Calculated properties

Be6Hg2Mg3ZnTe12 in Cm; DFT-r2SCAN (remark: doubtful); electron effective mass: 0.37 electron masses
Cd3Zn2SeTe4 in R3m; DFT-PBEsol; bulk modulus: 46 GPa
Ti2Rh in I4/mmm, Rh-site In (In_{Rh}), 11.1% In-doped; DFT-HSE06; density of states within about 0.4 eV of the Fermi level: 0.405 states/eV per atom
ZrTaCoNi3 in R3m; DFT (LDA) (remark: doubtful: the average over energy may be far from the value at the Fermi level itself, and can even change the other way); density of states within about 0.4 eV of the Fermi level: 1.143 states/eV per atom
Hf2Zr3N5 in I4/mmm, neutral Hf vacancy (V_{Hf}), 50-atom cell, μi = μi(pure element); DFT-PBEsol; formation energy: 2.5 eV
MgAuIn in F-43m, (110) surface, 6.8 Å film; DFT (LDA) (remark: doubtful: it includes the strain energy of another functional's geometry); surface energy: 1.1 J/m²
Pd4Cu5 in I4/mmm; r2SCAN+D3(BJ); formation energy: -0.1 eV per atom
Mg2Cd4SeTe5 in Pmm2, neutral Mg vacancy (site 1 of 2), 24-atom cell; DFT-HSE06 (remark: doubtful: the moment doesn't fit the electron count, so bands are partly filled on this k-mesh); calculated widest gap near the Fermi level: 1.332 eV; calculated gap between filled and empty levels: 0.000 eV; net spin moment of the cell: 1.25 μB; largest spin moment on one atom: 0.210 μB
β-HCoO2, neutral Co vacancy (V_{Co}), 64-atom simulation cell; DFT-r2SCAN (remark: doubtful: the cell's symmetry or starting geometry may have kept it from a lower structure); mean outward shift of the defect site's first shell of neighbours: 0.129 Å; largest shift of a host atom: 0.180 Å
Y3Ru2Ni in P4/mmm, (110)-oriented surface, 9.5-Å-thick slab; DFT (LDA); work function: 3.8 eV
HfFePtAl in F-43m, (110) surface, 8.7 Å film; DFT-HSE06 (remark: doubtful); work function: 4.6 eV
LiCuAl2Se4 in I-42m, neutral Cu vacancy (V_{Cu}), 32-atom simulation cell; RS-DDH (remark: doubtful); net spin moment of the cell: 1 μB
Sr2Pt2Al3GaSi2 in C2; DFT-PBEsol; volume: 19 Å³ per atom
CoAg3Cu2 in C2/m; DFT-PBEsol; volume: 14 Å³ per atom
VPdNi4 in F-43m; vdW-DF3-opt2; density of states within about 0.4 eV of the Fermi level: 1.036 states/eV per atom
ZrTiSn, (001) thin film, slab thickness of about 8 Å, surface indexed in the ordered cell; DFT (LDA); density of states within about 0.2 eV of the Fermi level: 1.458 states/eV per atom; largest spin moment on one atom: 0.000 μB
RhTaO4 in P2/c, neutral interstitial Cu (Cu_{i}), 48-atom cell, μi = μi(pure element); AM05 (remark: doubtful: it includes the strain energy of another functional's geometry); formation energy: 3.1 eV
Na2ZnSiSe4 in I-4; DFT (LDA) (remark: doubtful: it includes the strain energy of another functional's geometry); formation energy: -0.8 eV per atom
RbO8 in C2/m, (100)-oriented surface, 14.0-Å-thick slab; DFT-r2SCAN; calculated band gap: 0.0 eV
inverse trirutile WV2O6, (100)-oriented surface, 9.3-Å-thick slab; DFT-r2SCAN (remark: doubtful: the run may have ended in a false, metastable or unconverged electronic or spin state); density of states within about 0.2 eV of the Fermi level: 0.210 states/eV per atom; spin polarisation near the Fermi level: 94.36 %; largest spin moment on one atom: 1.637 μB
hexagonal UPt3, (0001)-oriented surface, 5.0-Å-thick slab; DFT-PBEsol; surface energy: 1.6 J/m²
Sc4ZrZn in P4/mmm, (110)-oriented surface, 6.8-Å-thick slab; DFT-r2SCAN; mean distance to the nearest neighbour: 2.939 Å; distance between the film's outermost nuclei: 4.553 Å; shortest distance between two atoms: 2.812 Å
Co4NiCu2 in R3m, (11-20)-oriented surface, 3.7-Å-thick slab; MACE-MPA-0 (machine-learned potential); surface energy: 2.2 J/m²
RbNbCl6 in R-3; MS0 (remark: doubtful: it includes the strain energy of another functional's geometry); formation energy: -1.6 eV per atom
SnGe6 in Imm2, Al substituting for Ge (site 2 of 7), 1 in 24; DFT-r2SCAN; lattice constant a: 4.098 Å; lattice constant b: 28.86 Å; lattice constant c: 5.804 Å; mean distance from the doped site to its 4 nearest neighbours: 2.471 Å; change in volume per atom: 0.165 %
GaAl6N7 in Imm2, N-site C (C_{N}) (site 1 of 4), 14.3% C-doped; DFT-PBEsol (remark: doubtful); net spin moment of the cell: 0.236 μB; largest spin moment on one atom: 0.056 μB
Pt2ZnGa2 in P-3m1, Ag substituting for Pt, 8.33% Ag; HISS; density of states within about 0.4 eV of the Fermi level: 0.230 states/eV per atom
Ir3Ni in Pmmm; DFT-PBEsol; density of states within about 0.4 eV of the Fermi level: 1.142 states/eV per atom
CsICl6 in R-3m, S substituting for Cl, 1 in 24; DFT-HSE06 (remark: doubtful); calculated widest gap near the Fermi level: 1.606 eV
NbCrN in P4/nmm, N-site P (P_{N}), 1 in every 8 substituted; DFT-PBEsol; substitution energy: 4.2 eV
Sc4Ru3Fe in I4/mmm; DFT-r2SCAN; formation energy: -0.4 eV per atom
Cs2Li3At5 in C2/m; DFT-r2SCAN; volume: 43 Å³ per atom